Computed values

Calculations on Sc3Mn2CuPb3 (Amm2) with PBEsol (remark: doubtful: the cell and its end members may not have kept one structure) yield a mixing energy relative to ScCuPb and ScMnPb in the P-62m structure of 13.21 meV/atom.
With PBEsol, we obtain for orthorhombic Sc-Mn-Cu-Pb compound Sc3MnCu2Pb3 (Amm2, no. 38) (remark: doubtful: the cell and its end members may not have kept one structure) a mixing energy relative to ScCuPb and ScMnPb in the P-62m structure of 13.65 meV/atom.